DFT results

rev-vdW-DF2 gives MoSTe [P3m1] (+1.5% biaxial strain in the (0001) plane) a lattice constant a of 3.408 Å, a lattice constant c of 26.22 Å, a density of 6.436 g/cm³, a mean distance to the nearest neighbour of 2.567 Å, a shortest distance from S to its first shell of neighbours of 2.442 Å and a longest distance from S to its first shell of neighbours of 2.469 Å. PBEsol gives GaAl3N4 [Pm] (+1.2% uniaxial strain along [100]) a lattice constant a of 5.484 Å, a lattice constant b of 3.119 Å, a lattice constant c of 10.06 Å, a density of 3.990 g/cm³, a mean distance to the nearest neighbour of 1.901 Å and a shortest distance from N to its first shell of neighbours of 1.887 Å. Experiment gives unstrained HfO2 (phase not stated) a density of 10.108 g/cm³ (X-ray diffraction). PBE predicts that rutile HfO2 [P42/mnm] (-1% biaxial strain in the (001) plane) has a lattice constant a of 4.811 Å, a lattice constant c of 3.245 Å, a density of 9.307 g/cm³, a mean distance to the nearest neighbour of 2.079 Å, a shortest distance from O to its first shell of neighbours of 2.079 Å and a longest distance from O to its first shell of neighbours of 2.093 Å. PBE gives HfZr4C2N3 [R-3m] a lattice constant a of 3.277 Å, a lattice constant c of 40.12 Å, a density of 8.134 g/cm³, a mean distance to the nearest neighbour of 2.296 Å, a shortest distance from C to its first shell of neighbours of 2.305 Å and a longest distance from C to its first shell of neighbours of 2.307 Å. r2SCAN gives YLuAl2O6 [P-3m1] (+2.4% axial strain in the [0001] direction) a lattice constant a of 3.384 Å, a lattice constant c of 11.71 Å, a density of 5.918 g/cm³, a mean distance to the nearest neighbour of 1.941 Å, a shortest distance from Al to its first shell of neighbours of 1.838 Å and a longest distance from Al to its first shell of neighbours of 1.954 Å. PBEsol gives Hf2TiNbN4 [Pmmm] a lattice constant a of 3.106 Å, a lattice constant b of 4.405 Å, a lattice constant c of 6.250 Å, a density of 10.75 g/cm³, a mean distance to the nearest neighbour of 2.183 Å and a shortest distance from N to its first shell of neighbours of 2.154 Å. PBEsol predicts that ordered W0.5Mo0.5Si2 [P2] (+2% isotropic strain within the (001) plane) has a lattice constant a of 4.672 Å, a lattice constant b of 6.726 Å, a lattice constant c of 7.862 Å, a density of 7.907 g/cm³, a mean distance to the nearest neighbour of 2.593 Å and a shortest distance from Si to its first shell of neighbours of 2.582 Å. PBEsol predicts that CsKY2Cd2N4 [I-42m] (-1.6% biaxial strain in the (001) plane) has a lattice constant a of 5.803 Å, a lattice constant c of 13.34 Å, a density of 4.660 g/cm³, a mean distance to the nearest neighbour of 2.427 Å, a shortest distance from K to its first shell of neighbours of 3.077 Å and a longest distance from K to its first shell of neighbours of 3.273 Å. LDA gives Hf2Ti7 [Amm2] (+2% axial strain in the [100] direction) a lattice constant a of 2.906 Å, a lattice constant b of 13.54 Å, a lattice constant c of 7.861 Å, a density of 7.433 g/cm³, a mean distance to the nearest neighbour of 2.656 Å and a shortest distance from Hf to its first shell of neighbours of 2.590 Å. In the lab, unstrained ZnSiO3 (amorphous) shows a density of 3.86 g/cm³ (glass). PBE predicts that ZnSiO3 [C2/m] (+1% uniaxial strain along [010]) has a lattice constant a of 12.23 Å, a lattice constant b of 2.880 Å, a lattice constant c of 5.822 Å, a density of 4.763 g/cm³, a mean distance to the nearest neighbour of 1.774 Å and a shortest distance from Si to its first shell of neighbours of 1.664 Å. PBE predicts that an isolated sheet of TiMo3S6Se2 has a lattice constant a of 6.542 Å, a lattice constant b of 11.32 Å, a mean distance to the nearest neighbour of 2.434 Å, a height between the outermost atoms of 3.256 Å, a shortest distance from Mo to its first shell of neighbours of 2.406 Å and a longest distance from Mo to its first shell of neighbours of 2.554 Å. rev-vdW-DF2 predicts that PdReTe4 [P-3m1] (at 3 GPa) has a lattice constant a of 3.906 Å, a lattice constant c of 10.92 Å, a density of 9.242 g/cm³, a mean distance to the nearest neighbour of 2.683 Å, a shortest distance from Te to its first shell of neighbours of 2.669 Å and a longest distance from Te to its first shell of neighbours of 2.697 Å.